Computed values

* the reaction Hf(CH3)(Cp)* → Hf(Cp)* + CH3* on Si-terminated HfSi(210) (axes b < c < a): r2SCAN+rVV10//rev-vdW-DF2 (remark: the same calculation in rev-vdW-DF2 missed its lab check) activation barrier from the adsorbed reactant 1.60 eV
* the reaction Al(CH3)2Cl* → Al(CH3)Cl* + CH3* on Al-terminated θ-CuAl2(001) precovered with 2.2 dmap per nm², 1.83 nm² cell, dmap: 1-dimethylamino-2-propoxide: RPBE//rev-vdW-DF2 (remark: the surface itself rearranges; the layer rearranges into a higher form than its reference, and a lower one may exist; getting through the layer probably has a higher barrier) activation barrier from the adsorbed reactant 0.83 eV, energy of the transition state relative to the gas-phase reactant 0.42 eV
* decomposition of adsorbed WOCl4 to adsorbed WOCl3 and adsorbed Cl on silicon-terminated tetragonal WSi2(112) with 6.4 preadsorbed chlorine atoms per square nanometer, supercell area of 1.24 nm²: optB88-vdW//rev-vdW-DF2 (remark: the same calculation in rev-vdW-DF2 missed its lab check on clean surfaces' barriers; the surface itself rearranges; the layer has a lower arrangement that the search missed; may include a further rebuilding of the surface; only an estimate, as no saddle converged) activation barrier from the adsorbed reactant 0.71 eV
* the reaction Rh(acac)(cod)* → Rh(cyclo[CH2CH2CHCHCH2CHCHCH])(acac)* + H* on Rh(211) precovered with 7.9 NH per nm², 1.78 nm² cell, acac: acetylacetonate, cod: 1,5-cyclooctadiene: rev-vdW-DF2 (remark: this method missed its lab check on clean surfaces' barriers; the surface itself rearranges) activation barrier from the adsorbed reactant 1.39 eV
* the reaction SiH2Cl2* → SiHCl2* + H* on Si-terminated CoSi2(111) precovered with 1.3 iPr-amd per nm², 1.49 nm² cell, iPr-amd: N,N'-diisopropylacetamidinate: r2SCAN+rVV10//rev-vdW-DF2 (remark: the same calculation in rev-vdW-DF2 missed its lab check on clean surfaces' barriers) activation barrier from the adsorbed reactant 0.71 eV, reverse activation barrier from the separately adsorbed products 2.22 eV, energy of the transition state relative to the gas-phase reactant 0.33 eV
* CH4* → CH3* + H* on Ir(211) at a CH3 precoverage of 8.2 nm⁻², supercell area of 1.09 nm²: r2SCAN+rVV10//rev-vdW-DF2 (remark: the same calculation in rev-vdW-DF2 missed its lab check on clean surfaces' barriers; the barrier may be too high, as the path starts above the reactants' lowest state) activation barrier from the adsorbed reactant 1.19 eV, reverse activation barrier from the separately adsorbed products 0.64 eV, energy of the transition state relative to the gas-phase reactant 1.04 eV, energy of the transition state less that on the clean surface, both relative to the gas 1.18 eV
* reaction Ni(EtCp)2* → Ni(cyclo[C(CHCH3)CHCHCHCH])(EtCp)* + H* on Ni/Si-terminated NiSi(010) (axes b < a < c): RPBE//rev-vdW-DF2 (remark: may include a sideways shift of the top layer, which this method favours) activation barrier from the adsorbed reactant 0.87 eV, energy of the transition state relative to the gas-phase reactant 0.15 eV
* dissociation of adsorbed HCOOH into adsorbed COOH and H on CH2CHCH2-precovered Mo(321) (2.7 CH2CHCH2 per nm²), supercell area of 1.11 nm²: rev-vdW-DF2 (remark: this method missed its lab check on clean surfaces' barriers; the barrier may be too high, as the path starts above the reactants' lowest state) activation barrier from the adsorbed reactant 0.59 eV, reverse activation barrier from the separately adsorbed products 1.12 eV, energy of the transition state less that on the clean surface, both relative to the gas 0.41 eV